Calculated properties

r²SCAN run on GaIr3Pu2 (R-3m) (remark: the magnetic order is undecided) finished: net magnetization = 1.7 μB per atom
r2SCAN+rVV10 run on Mg3Hg2Se5 (I-4m2) finished: volume per atom = 27 Å³ per atom